Simulation summary

| Formula | System | Theory | Remark | Result |
|---|---|---|---|---|
| single gas-phase pair of neutral Ti and I atoms | lowest electronic state found, unrestricted calculation | scalar-relativistic ωB97M-V | unlike r2SCAN's | excess of α over β electrons at an interatomic distance of 1 Å 1; excess of α over β electrons at an interatomic distance of 1.3 Å 3; excess of α over β electrons at an interatomic distance of 1.5 Å 1; excess of α over β electrons at an interatomic distance of 2 Å 1; excess of α over β electrons at an interatomic distance of 2.2 Å 1 |
| single gas-phase pair of neutral K and Cr atoms | lowest electronic state found, unrestricted calculation | scalar-relativistic r2SCAN | - | excess of α over β electrons at an interatomic distance of 0.5 Å 1; excess of α over β electrons at an interatomic distance of 0.6 Å 1; excess of α over β electrons at an interatomic distance of 0.7 Å 1; excess of α over β electrons at an interatomic distance of 0.8 Å 1; excess of α over β electrons at an interatomic distance of 0.9 Å 1; excess of α over β electrons at an interatomic distance of 1 Å 3 |
| an isolated pair of neutral Co and Hg atoms | lowest electronic state found, spin-unrestricted | scalar-relativistic MP2 | unlike r2SCAN's | excess of α over β electrons at an interatomic distance of 1.4 Å 3 |
| single gas-phase pair of neutral In and Ta atoms | lowest electronic state found, unrestricted calculation | scalar-relativistic r2SCAN | - | excess of α over β electrons at an interatomic distance of 1.6 Å 4; excess of α over β electrons at an interatomic distance of 1.8 Å 2; excess of α over β electrons at an interatomic distance of 2 Å 6; excess of α over β electrons at an interatomic distance of 2.2 Å 6; excess of α over β electrons at an interatomic distance of 2.4 Å 6; excess of α over β electrons at an interatomic distance of 2.6 Å 4 |
| an isolated pair of neutral Ca and Nb atoms | lowest electronic state found, spin-unrestricted | scalar-relativistic r2SCAN | spin-contaminated, so the true ground state's may differ | excess of α over β electrons at an interatomic distance of 2.2 Å 5; excess of α over β electrons at an interatomic distance of 2.4 Å 5 |
| an isolated pair of neutral Rh and Os atoms | lowest electronic state found, spin-unrestricted | scalar-relativistic r2SCAN | spin-contaminated, so the true ground state's may differ | excess of α over β electrons at an interatomic distance of 0.4 Å 3; excess of α over β electrons at an interatomic distance of 0.8 Å 3 |
| single gas-phase pair of neutral N and Pd atoms | lowest electronic state found, unrestricted calculation | scalar-relativistic r2SCAN | - | excess of α over β electrons at an interatomic distance of 0.2 Å 3; excess of α over β electrons at an interatomic distance of 0.25 Å 3; excess of α over β electrons at an interatomic distance of 0.3 Å 3; excess of α over β electrons at an interatomic distance of 0.35 Å 3; excess of α over β electrons at an interatomic distance of 0.4 Å 3; excess of α over β electrons at an interatomic distance of 0.45 Å 3 |
| single gas-phase pair of neutral Ru and Ba atoms | lowest electronic state found, unrestricted calculation | scalar-relativistic Hartree-Fock | unlike r2SCAN's | excess of α over β electrons at an interatomic distance of 0.7 Å 2; excess of α over β electrons at an interatomic distance of 0.9 Å 2; excess of α over β electrons at an interatomic distance of 1.8 Å 2; excess of α over β electrons at an interatomic distance of 2 Å 2 |
| single gas-phase pair of neutral Li and Cd atoms | lowest electronic state found, unrestricted calculation | scalar-relativistic r2SCAN | - | excess of α over β electrons at an interatomic distance of 2.4 Å 1; excess of α over β electrons at an interatomic distance of 2.6 Å 1 |
| single gas-phase pair of neutral Na and In atoms | lowest electronic state found, unrestricted calculation | scalar-relativistic MP2 | unlike r2SCAN's | excess of α over β electrons at an interatomic distance of 2.6 Å 0.00 |
| single gas-phase pair of neutral Zr and In atoms | lowest electronic state found, unrestricted calculation | scalar-relativistic r2SCAN | - | excess of α over β electrons at an interatomic distance of 1.3 Å 5; excess of α over β electrons at an interatomic distance of 1.4 Å 5; excess of α over β electrons at an interatomic distance of 1.5 Å 3; excess of α over β electrons at an interatomic distance of 1.6 Å 3; excess of α over β electrons at an interatomic distance of 1.8 Å 1; excess of α over β electrons at an interatomic distance of 2 Å 3 |
| single gas-phase pair of neutral Ni and Bi atoms | lowest electronic state found, unrestricted calculation | scalar-relativistic r2SCAN | - | excess of α over β electrons at an interatomic distance of 0.4 Å 3; excess of α over β electrons at an interatomic distance of 0.45 Å 1; excess of α over β electrons at an interatomic distance of 0.5 Å 1; excess of α over β electrons at an interatomic distance of 0.6 Å 1; excess of α over β electrons at an interatomic distance of 0.7 Å 1; excess of α over β electrons at an interatomic distance of 0.8 Å 1 |
| single gas-phase pair of neutral Ar and Ti atoms | lowest electronic state found, unrestricted calculation | scalar-relativistic MP2 | unlike r2SCAN's | excess of α over β electrons at an interatomic distance of 2.6 Å 2; excess of α over β electrons at an interatomic distance of 2.8 Å 2; excess of α over β electrons at an interatomic distance of 3 Å 2 |
| an isolated pair of neutral Be and Ca atoms | lowest electronic state found, spin-unrestricted | scalar-relativistic Hartree-Fock | unlike r2SCAN's | excess of α over β electrons at an interatomic distance of 0.35 Å 2; excess of α over β electrons at an interatomic distance of 0.4 Å 2; excess of α over β electrons at an interatomic distance of 2.6 Å 0.00 |
| single gas-phase pair of neutral V and Ba atoms | lowest electronic state found, unrestricted calculation | scalar-relativistic LDA | unlike r2SCAN's | excess of α over β electrons at an interatomic distance of 1.8 Å 3 |
| single gas-phase pair of neutral W and Au atoms | lowest electronic state found, unrestricted calculation | scalar-relativistic r2SCAN | - | excess of α over β electrons at an interatomic distance of 1.6 Å 5; excess of α over β electrons at an interatomic distance of 1.8 Å 5; excess of α over β electrons at an interatomic distance of 2 Å 5; excess of α over β electrons at an interatomic distance of 2.2 Å 5; excess of α over β electrons at an interatomic distance of 2.4 Å 5 |
| single gas-phase pair of neutral Se and Au atoms | lowest electronic state found, unrestricted calculation | scalar-relativistic r2SCAN | - | excess of α over β electrons at an interatomic distance of 0.4 Å 1; excess of α over β electrons at an interatomic distance of 0.45 Å 1; excess of α over β electrons at an interatomic distance of 0.5 Å 1; excess of α over β electrons at an interatomic distance of 0.6 Å 1; excess of α over β electrons at an interatomic distance of 0.7 Å 1; excess of α over β electrons at an interatomic distance of 0.8 Å 1 |
| single gas-phase pair of neutral In and La atoms | lowest electronic state found, unrestricted calculation | scalar-relativistic r2SCAN | - | excess of α over β electrons at an interatomic distance of 1.5 Å 0.00; excess of α over β electrons at an interatomic distance of 1.6 Å 0.00; excess of α over β electrons at an interatomic distance of 1.8 Å 0.00; excess of α over β electrons at an interatomic distance of 2 Å 0.00; excess of α over β electrons at an interatomic distance of 2.2 Å 0.00; excess of α over β electrons at an interatomic distance of 2.4 Å 2 |
| single gas-phase pair of neutral Ru and Pt atoms | lowest electronic state found, unrestricted calculation | scalar-relativistic r2SCAN | spin-contaminated, so the true ground state's may differ | excess of α over β electrons at an interatomic distance of 0.45 Å 2; excess of α over β electrons at an interatomic distance of 0.7 Å 2 |
| single gas-phase pair of neutral O and Ca atoms | lowest electronic state found, unrestricted calculation | scalar-relativistic r2SCAN | spin-contaminated, so the true ground state's may differ | excess of α over β electrons at an interatomic distance of 0.4 Å 0.00; excess of α over β electrons at an interatomic distance of 0.45 Å 0.00; excess of α over β electrons at an interatomic distance of 0.7 Å 0.00 |
| single gas-phase pair of neutral Nb and Xe atoms | lowest electronic state found, unrestricted calculation | scalar-relativistic MP2 | unlike r2SCAN's | excess of α over β electrons at an interatomic distance of 1.3 Å 1; excess of α over β electrons at an interatomic distance of 1.4 Å 1; excess of α over β electrons at an interatomic distance of 1.5 Å 3; excess of α over β electrons at an interatomic distance of 1.6 Å 3 |
| single gas-phase pair of neutral Zr and Lu atoms | lowest electronic state found, unrestricted calculation | scalar-relativistic r2SCAN | - | excess of α over β electrons at an interatomic distance of 1.4 Å 3; excess of α over β electrons at an interatomic distance of 1.5 Å 3; excess of α over β electrons at an interatomic distance of 1.6 Å 3; excess of α over β electrons at an interatomic distance of 1.8 Å 1; excess of α over β electrons at an interatomic distance of 2 Å 1; excess of α over β electrons at an interatomic distance of 2.2 Å 3 |
| single gas-phase pair of neutral Na and Bi atoms | lowest electronic state found, unrestricted calculation | scalar-relativistic ωB97M-V | unlike r2SCAN's | excess of α over β electrons at an interatomic distance of 1.6 Å 0.00 |
| single gas-phase pair of neutral Xe and Lu atoms | lowest electronic state found, unrestricted calculation | scalar-relativistic MP2 | unlike r2SCAN's | excess of α over β electrons at an interatomic distance of 0.4 Å 3; excess of α over β electrons at an interatomic distance of 1.5 Å 1 |